First-principles data

With r²SCAN+rVV10, we obtain for the reaction Y-O + NH3 → Y-NH2 + H-O of one molecule with one Y-O bond in glassy Y2O3 (at one 2.44 Å bond picked as typical, with the attacked Y bonded to 6 O, and the leaving O to 4 Y at angles of 100°, 106° and 142° to the bond, before the molecule comes) (remark: a learned potential made the glass) a Bader charge of the attacked Y of 2.21 e and a Bader charge of the leaving O of -1.47 e.